Simulation summary

Calculations on Sn2TeSe (space group R3m) with r2SCAN+rVV10 yield a Fermi-level density of states of 0.051 per eV per atom. Calculations on intermetallic Ni<sub>7</sub>PdPt<sub>3</sub> (space group P1) with DFT (r2SCAN) yield a Fermi-level density of states of 1.10 per eV per atom. With DFT (r2SCAN), we obtain for intermetallic ScRh<sub>2</sub> (space group Fd-3m) a Fermi-level density of states of 0.57 per eV per atom. Calculations on intermetallic AgIn<sub>2</sub> (space group I4<sub>1</sub>/amd) with DFT (r2SCAN) yield a Fermi-level density of states of 0.37 per eV per atom. With DFT (r2SCAN), we obtain for TaMo (space group P4/nmm) a Fermi-level density of states of 0.65 per eV per atom. With DFT (r2SCAN), we obtain for intermetallic LaIrAuAl<sub>5</sub> (space group Imm2) a Fermi-level density of states of 0.29 per eV per atom. Calculations on intermetallic ScPt<sub>2</sub>Ga<sub>2</sub> (space group P2<sub>1</sub>/m) with DFT (r2SCAN) yield a Fermi-level density of states of 0.32 per eV per atom. With r2SCAN+rVV10, we obtain for NiNSe (space group P2<sub>1</sub>/c) a Fermi-level density of states of 0.41 per eV per atom. With DFT (r2SCAN), we obtain for intermetallic Mn<sub>3</sub>PdAl<sub>4</sub> (space group Pmmm) a Fermi-level density of states of 0.44 per eV per atom. Calculations on intermetallic RhIrBi<sub>6</sub> (space group C2/m) with r2SCAN+rVV10 yield a Fermi-level density of states of 0.047 per eV per atom. Calculations on Np6PuN12 (neptunium plutonium nitride) (space group R-3, no. 148) with DFT (r2SCAN) yield a Fermi-level density of states of 0.26 per eV per atom. With r2SCAN+rVV10, we obtain for Zr2NbS6 (space group C2/m) a Fermi-level density of states of 0.33 per eV per atom. Calculations on yttrium ruthenium boride (Y<sub>3</sub>Ru<sub>8</sub>B<sub>6</sub>) (space group Fmmm) with DFT (r2SCAN) yield a Fermi-level density of states of 0.63 per eV per atom. With DFT (r2SCAN), we obtain for intermetallic ScCuGa<sub>2</sub> (space group Pnma) a Fermi-level density of states of 0.36 per eV per atom. With DFT (r2SCAN), we obtain for intermetallic Ni<sub>3</sub>RhAl<sub>4</sub> (space group P4/mmm) a Fermi-level density of states of 0.33 per eV per atom. Calculations on calcium lanthanum copper germanide (CaLaCuGe) (space group F-43m) with DFT (r2SCAN) yield a Fermi-level density of states of 0.26 per eV per atom. With DFT (r2SCAN), we obtain for intermetallic WNi<sub>8</sub>Ir<sub>2</sub> (space group P-1) a Fermi-level density of states of 0.95 per eV per atom. With DFT (r2SCAN), we obtain for CoNi6Al (space group P4/mmm) a Fermi-level density of states of 0.68 per eV per atom. Calculations on intermetallic Sc<sub>6</sub>Ag<sub>5</sub>Sn (space group Immm) with DFT (r2SCAN) yield a Fermi-level density of states of 0.71 per eV per atom. With DFT (r2SCAN), we obtain for intermetallic Mn<sub>2</sub>Pt<sub>8</sub>Zn (space group C2/m) a Fermi-level density of states of 0.71 per eV per atom. Calculations on tantalum tungsten arsenide (Ta<sub>5</sub>WAs<sub>2</sub>) (space group Immm) with DFT (r2SCAN) yield a Fermi-level density of states of 0.63 per eV per atom. With DFT (r2SCAN), we obtain for Zr3AgGa3 (space group C2/m) a Fermi-level density of states of 0.56 per eV per atom. With DFT (r2SCAN), we obtain for scandium vanadium germanide (ScVGe) (space group P4/nmm) a Fermi-level density of states of 0.48 per eV per atom. With DFT (r2SCAN), we obtain for intermetallic TiCu<sub>2</sub>Au<sub>2</sub> (space group C2/m) a Fermi-level density of states of 0.46 per eV per atom.